Calculated properties

- Cd1 Sn6 Te8 Zn1 (I4/mmm): r²SCAN volume 30.7 Å³/atom
- Ga1 Rh5 Y6 (Immm): r2SCAN+rVV10 density of states within about 0.4 eV of the Fermi level 0.516 states/eV per atom
- Ga1 N1 Nb2(11-20) surface (P6_3/mmc), 7.8 Å film: HSE work function 3.65 eV
- Cu1 F6 Pt1 (R-3): GGA-PBEsol transverse speed of sound in a polycrystal 1.543 km/s, elastic Debye temperature 223.1 K
- CsNbCl6 (cesium hexachloroniobate(V)) (R-3m), Ti_{Nb}, 1 in 4: DFT-LDA net spin moment of the cell 0.998 μB, largest spin moment on one atom 0.103 μB
- Ti2GaN (R3m), (11-20) surface, 7.4 Å film: r²SCAN surface energy 2.26 J/m2
- Ga2AlP3 (Pm), neutral Ga vacancy (site 4 of 4), 24-atom cell: r2SCAN+D3(BJ)-ATM (remark: doubtful: the moment doesn't fit the electron count, so bands are partly filled on this k-mesh) calculated widest gap near the Fermi level 1.124 eV, calculated gap between filled and empty levels 0.000 eV
- ZrTa2NbN4 (P-6m2): r²SCAN lattice constant a 3.002 Å, lattice constant c 11.19 Å
- Ag3 Ba1 In1, thin (100)-oriented layer, about 8 Å thick, with Zn for the outermost Ag: r²SCAN calculated band gap 0.00 eV
- Sc3Zn2Ga (P4/mmm): r²SCAN volume 18.5 Å³/atom
- In2 Pt9 W1 (P4/mmm): HSE density of states within about 0.4 eV of the Fermi level 0.344 states/eV per atom
- Mn5 Ni1(10-10) surface (P-62m), 14.8 Å film: GGA-PBEsol (remark: doubtful) mean distance to the nearest neighbour 2.393 Å, distance between the film's outermost nuclei 13.88 Å, shortest distance between two atoms 2.365 Å
- Ir1 Sn1 Te4(010) surface (C2/m), 4.1 Å film: optB88-vdW work function 4.45 eV
- Ni2Si (dinickel silicide) (P4/nmm): r²SCAN lattice constant a 3.403 Å, lattice constant c 5.820 Å, density 7.166 g/cm³, mean distance to the nearest neighbour 2.234 Å, shortest distance between two atoms 2.211 Å [experiment: Ni2Si (orthorhombic, Pnma): density 7.4 g/cm³ (298 K)]
- SeO2 (selenium(IV) oxide) (Pmc2_1), Sb_{Se} (site 2 of 2), 1 in 8: rVV10 net spin moment of the cell 1 μB, largest spin moment on one atom 0.248 μB
- rocksalt lutetium bismuthide: LDA+SOC density of states within about 0.4 eV of the Fermi level 0.202 states/eV per atom
- Br1 Cl5 O6 Os3 (Fmm2): r2SCAN+D3(BJ) mean distance from Br to its nearest neighbour 2.486 Å
- Al1 Ga3 N6 Sc2(100) surface (C2/m), 13.6 Å film: rev-vdW-DF2 calculated smallest direct gap 1.077 eV
- Rb1 Sb1(010) surface (P2_1/c), 7.2 Å film: r²SCAN calculated band gap 0.36 eV [experiment: bulk Rb1 Sb1 (phase not stated): band gap 0.88 eV]
- W5Mo3 (P4/mmm): HSE12s calculated band gap 0.00 eV
- Ag2 In1 Sr2(101) surface (P4/mbm), 9.4 Å film: PET-MAD-S 1.6 (machine-learned potential) surface energy 0.67 J/m2
- C3 Hf3 N2 Nb2 (I4/mmm): MACE-MPA-0 (machine-learned potential) bulk modulus 294 GPa
- Co1 Ni2 W1(100) surface (I4/mmm), 5.2 Å film: r2SCAN-L density of states within about 0.2 eV of the Fermi level 0.851 states/eV per atom, spin polarisation near the Fermi level -10.71 %, largest spin moment on one atom 1.621 μB
- Ag1 Cu3 La2 (Fmmm), Au_{Ag}, 1 in 6: PET-MAD-S 1.6 (machine-learned potential) substitution energy -1.16 eV
- MgScGaS4 (Imma), P substituting for S (next to 1 Ga, 1 Mg and 2 Sc), 1 in 16: r2SCAN+rVV10 calculated widest gap near the Fermi level 0.232 eV, calculated gap between filled and empty levels 0.232 eV
- Ag3 Al4 Cu1 La2 (P-4m2), Cu_{Ag}× (4-fold site), 40-atom cell, from the pure elements: HSE (remark: doubtful: it includes the strain energy of another functional's geometry) formation energy -0.13 eV
- NbMoS2Se2 (P-6m2), neutral S-on-Mo antisite, 24-atom cell: DFT-LDA (remark: doubtful: the cells may differ in a second way, such as a distortion that only some of them made, so their differences needn't come from the stated change) density of states within about 0.4 eV of the Fermi level 0.536 states/eV per atom
- Al2 O7 Si2(010) surface (C2/m), 12.2 Å film: r2SCAN+D3(BJ) electron affinity 2.47 eV
- Ba3Mg2As4 (C2/m), Sr substituting for Ba (6-fold site), 1 in 12: MACE-MPA-0 (machine-learned potential) substitution energy -0.01 eV
- C1 N1 O2 Y4 (I4/mmm), Va_{Y}× (next to 1 C, 1 N and 4 O), 32-atom cell: MS0 density of states within about 0.4 eV of the Fermi level 0.107 states/eV per atom
- Al2 Cu1 Pt2 (P4/mbm), Va_{Cu}×, 30-atom cell, from the pure elements: PET-OMAD-S (machine-learned potential) formation energy 0.40 eV
- Ni3 Pd1 Si2 Y4 (Cm): DFT-LDA (remark: doubtful: it includes the strain energy of another functional's geometry) energy of mixing from Y2Ni2Si and Y2Pd2Si in the Immm structure 4.363 meV/atom